Computed values

Q: What does r²SCAN+rVV10 give for MoCl5 adsorbed on a full inhibitor layer of N,N-dimethylaniline (bound by PhNMe2 → C8H10N* + ½ H2; 2.0 per nm²) on clean molybdenum (110) surface (1.54 nm² surface unit cell)?
A: The d_min(Cl_molecule–Mo_surface) is 2.52 angstrom, the h(Mo) of the precursor above the uppermost heavy atom of the unperturbed layer is 0.4 angstrom and the net Bader charge of the adsorbed molecule is -1.52 e.